Calculated properties

formula, case, method, remark, result
the gas-phase abstraction MoCp2Cl2 + CH3 → MoCp2Cl + CH3Cl, -, PW6B95-D3(BJ)//ωB97X-D3(BJ), the same calculation in ωB97M-V missed its lab check on transition metals' reaction enthalpies, enthalpy of reaction at 298 K -66.6 kJ mol⁻¹
abstraction Ti(CH3)Cl3(g) + SiCl3(g) → Ti(CH3)Cl2(g) + SiCl4(g), -, CCSD(T)//ωB97X-D3(BJ), the same calculation in ωB97M-V missed its lab check on transition metals' reaction enthalpies, enthalpy of reaction at 298 K -45.1 kJ mol⁻¹
protonolysis reaction MoCl3F(g) + HF(g) → MoCl2F2(g) + HCl(g), -, CCSD(T)//ωB97X-D3(BJ), the same calculation in ωB97M-V missed its lab check on transition metals' reaction enthalpies, enthalpy of reaction at 298 K 19.4 kJ mol⁻¹
bimolecular gas-phase abstraction step Cl + Al(C2H5)3 → Al(C2H4)(C2H5)2 + HCl, -, r2SCAN-D4//ωB97X-D3(BJ), -, enthalpy of reaction at 298 K -88.2 kJ mol⁻¹
gas-phase reaction MoO2(acac)2 + SiH(NH2)3 → MoH(O)2(acac) + Si(NH2)3(OC(CH3)(CHC(O)(CH3))), second reactant: a molecular model of a hydride on nitride; surface modeled: silicon nitride; acac: acetylacetonate, r2SCAN-D4//ωB97X-D3(BJ), not checked against measurements, enthalpy of reaction at 298 K 58.3 kJ mol⁻¹
metathesis reaction WH3Br2 + BH3 → WH4Br + BH2Br in the gas phase, -, CCSD(T)//ωB97X-D3(BJ), not checked against measurements; strong spin-orbit coupling is left out, enthalpy of reaction at 298 K 73.8 kJ mol⁻¹
gas-phase protolysis Cu(iPr-amd) + CH3CH(CH3)OH → Cu(CH3CH(CH3)O) + HiPr-amd, "HiPr-amd: N,N'-diisopropylacetamidine, iPr-amd: N,N'-diisopropylacetamidinate", PBE0-D3(BJ)//ωB97X-D3(BJ), the same calculation in ωB97M-V missed its lab check on transition metals' reaction enthalpies, enthalpy of reaction at 298 K 49.7 kJ mol⁻¹
metathesis reaction ReCl5 + Zn(C2H5)2 → Re(C2H5)Cl4 + Zn(C2H5)Cl in the gas phase, -, r2SCAN-D4//ωB97X-D3(BJ) (ωB97X-V for some structures), not checked against measurements; strong spin-orbit coupling is left out, enthalpy of reaction at 298 K -109.8 kJ mol⁻¹
protonolysis reaction SnClI3(g) + HI(g) → SnI4(g) + HCl(g), -, r2SCAN-D4//ωB97X-D3(BJ), -, enthalpy of reaction at 298 K -19.4 kJ mol⁻¹
gas-phase insertion SiH(N(CH3)2)3 + SiCl2 → CH3N(CH3)Si(N(CH3)2)(SiHCl2)N(CH3)CH3, -, ωB97M-V//ωB97X-D3(BJ), -, enthalpy of reaction at 298 K -133.7 kJ mol⁻¹; Gibbs free energy of reaction at 100 °C and 1 bar -68.3 kJ mol⁻¹; Gibbs free energy of reaction at 200 °C and 1 bar -49.9 kJ mol⁻¹; Gibbs free energy of reaction at 300 °C and 1 bar -31.6 kJ mol⁻¹; Gibbs free energy of reaction at 400 °C and 1 bar -13.4 kJ mol⁻¹
gas-phase silylation ScCp2Cl + SiH4 → Sc(SiH3)CpCl + CpH, -, r2SCAN-D4//ωB97X-D3(BJ), not checked against measurements, enthalpy of reaction at 298 K 218.5 kJ mol⁻¹
the gas-phase protolysis RuOF3I + HI → RuOF2I2 + HF, -, ωB97M-V//ωB97X-D3(BJ), this method missed its lab check on transition metals' reaction enthalpies, enthalpy of reaction at 298 K -74.4 kJ mol⁻¹; Gibbs free energy of reaction at 100 °C and 1 bar -72.2 kJ mol⁻¹; Gibbs free energy of reaction at 200 °C and 1 bar -71.5 kJ mol⁻¹; Gibbs free energy of reaction at 300 °C and 1 bar -70.7 kJ mol⁻¹; Gibbs free energy of reaction at 400 °C and 1 bar -69.9 kJ mol⁻¹